crystal  space group  functional  electronic mean free path ℓ at T = 300 K [nm]
BeNiSi  F-43m, no. 216  phonons alone in PBEsol, at 300 K  4.5